* gas-phase reaction between VOCl₃ and BCl₃ yielding the addition product V(BCl₂O)Cl₄: CCSD(T)//ωB97X-D3(BJ) (remark: not checked against measurements; its basis overbinds saddles with such heavy atoms, so the barrier is probably too low) singlet TS enthalpy at 298 K with respect to the isolated reactants (step 1 of 2) 60.8 kJ/mol
* interstitial N near the a-HfO₂/a-In₃GaZn₂O₈ interface, 0.6 Å into the amorphous In3GaZn2O8 from interface 2, bonded to 2 O at charge +3, bonded to 2 Hf + 1 In + 1 O at charge -1: HSE06 (remark: one site in one model; one charge is only metastable; the glass itself may hold the carrier; includes a wider rearrangement of the stack; this method missed its lab check) 0/-1 CTL referenced to the VBM of amorphous In₃GaZn₂O₈ 2.54 eV, Ec − E(0/-1), amorphous In₃GaZn₂O₈ -0.28 eV, 0/-1 CTL referenced to the VBM of amorphous HfO₂ 2.53 eV, Ec − E(0/-1), amorphous HfO₂ 3.03 eV
* fluorinated monoclinic ZrO₂(-111) surface at a F coverage of 18.0 nm⁻², reaction Zr* + 4 F* + TMEDA(g) → Zr vacancy + ZrF4(TMEDA)(g) (TMEDA = tetramethylethylenediamine) at a top Zr atom (originally bonded to 6 F; already out on the surface, 6.4 Å from its lattice site), on a reconstructed surface, cell area 1.33 nm²: RPBE//r2SCAN+rVV10 (remark: not checked against measurements; the surface has many rebuilt forms, and lower ones may exist; the surface is metastable, as it has a lower form) overall ΔE per removed atom 0.00 eV
* the aqueous cleavage of the Ge-Si bond of GeH(SiH3)2-SiH3 (a cluster model of SiGe) by OH⁻ with N(CH3)4⁺, 3 further explicit waters, etchant at 1 mol/L, its parts already together, direct path with no adduct: PBE0-D3(BJ)/SMD//B3LYP-D4 (remark: this method missed its lab check; ωB97M-V's barriers for Ge and SiGe are far above those from measured etch rates) Gibbs free energy of activation ΔG‡ at 25 °C for the greatest climb from the reactants or any previously reached minimum 115.9 kJ/mol, log10 k (Eyring, per bond, k in s⁻¹, 25 °C, 1 M preassociated etchant) -7.5
* symmetrically dimerized bare diamond(100)(2×1) surface, C atom (in C2H5S; bonded to 2 H, C and S) of reacted EtSH (split into C2H5S (on C) and H (on C)), θ = 0.99 nm⁻²: r2SCAN ΔSCF on r2SCAN+rVV10 geometries (remark: its lab check passed, but had no case like this; other products may be lower) binding energy Eb of the carbon 1s level with respect to the vacuum level of the surface without adsorbates (calibrated to one measured line) 290.54 eV, ΔEB(C 1s) relative to the substrate line -0.41 eV, initial-state C 1s chemical shift referenced to the substrate signal -0.97 eV, C 1s final-state shift vs. the substrate line 0.56 eV
* cubic Y₂O₃, substitutional Zn impurity at the Y site (Zn_Y), charge +2, spin 3/2, on the Y site with 6 O at a mean 2.28 Å, about C3 symmetry, nucleus: Y with 6 O at 2.22 to 2.33 Å, 2.3 Å from the atom with the most spin, mean of 3 alike: HSE06 (remark: a lower, rearranged state exists; the ground state is unsure) site spin magnetisation (Voronoi-cell integration) -0.007 electrons, l = 0 projected spin population in the atom's PAW sphere -0.002 electrons, PAW-sphere p spin population of the atom -0.004 electrons, d-orbital spin population in the atom's PAW sphere -0.009 electrons, f-projected spin magnetization within the atom's PAW sphere 0.002 electrons
* GaN(10-10) passivated by one NH₂ on each outermost Ga and one H on each outermost N, after replacing 1.0 NH₂ per nm² by Br, reaction NH2(surface) + HBr(g) → Br(surface) + NH3(g), 0.99 nm² surface cell: HSE06//r2SCAN+rVV10 (remark: not checked against measurements) mean energy of reaction for building up this coverage from zero -1.19 eV
* cubic BAs, diffusion of interstitial Br, path: the lowest for long-range travel, charge -1: HSE06 (remark: a rival form or path lies close; not checked against measurements) lowest principal value of the migration dipole tensor, P_saddle − ⟨P_ground⟩ with the ground state averaged over its orientations (positive when it dilates the lattice) -14.6 eV, intermediate principal value of the saddle-point elastic dipole tensor relative to the orientation-averaged ground state (positive = expansive) 6.0 eV, maximum eigenvalue of the elastic dipole difference P_saddle − ⟨Pgs⟩, with ⟨ ⟩ the average over orientations (positive = expansive) 7.5 eV